{"formula": "cubic perovskite BaTiO3", "experimental value": "BaTiO3 (phase not stated): electron mass = 10 m_e (smallest effective mass, slightly oxygen-deficient)", "xc": "AM05", "CBM effective mass [m₀]": 0.55}
{"formula": "SbFeO2F2", "sg": "C2/c", "case": "+2% biaxial strain in the (100) plane", "xc": "DFT-LDA", "remark": "doubtful", "CBM effective mass [m₀]": 5.93}
{"formula": "beta-MgCl2", "sg": "P-3m1", "case": "+1% biaxial strain in the (0001) plane", "xc": "r²SCAN", "CBM effective mass [m₀]": 0.38}
{"formula": "Y2GeSnO7", "sg": "Cm", "case": "-0.75% biaxial strain in the (010) plane", "xc": "GGA-PBE", "CBM effective mass [m₀]": 0.46}